{"compound": "cuprous phosphide", "space_group": "P-3m1, No. 164", "method": "r²SCAN", "mean Bader basin volume (Cu) [Å³]": 11.4, "mean Bader basin volume (P) [Å³]": 15.5}
{"compound": "Cs2Sr2BiAs", "space_group": "P4mm", "method": "r2SCAN+rVV10", "electron effective mass [m_e]": 0.22}
{"compound": "GaCaSrGeN", "space_group": "P2_1/m, No. 11", "method": "r²SCAN", "electron effective mass [m_e]": 0.62}
{"compound": "PbIn2ThTe4", "space_group": "P2/m", "method": "r2SCAN+rVV10", "volume [Å³/atom]": 35.3}